Simulation summary

crystal, symmetry, functional, result
Cs6YTe4, P63mc, r2SCAN+rVV10, average net Bader charge per Cs atom 0.70 e; average net Bader charge per Y atom 1.74 e; average net Bader charge per Te atom -1.42 e
C14H8Ag2N8, P-1, r2SCAN+rVV10, B/G 2.75; longitudinal speed of sound 3.76 km/s; transverse sound velocity 1.86 km/s; Debye sound velocity v_D 2.09 km/s; θ_Debye 281 K; minimum lattice thermal conductivity 0.85 W/m-K
Zn2CoLa3, "Pnma, orthorhombic", DFT (r2SCAN), net spin moment 0.04 μB per atom
Sc5SbTe4, Immm, hybrid DFT (HSE06), computed band gap E_g 0.00 eV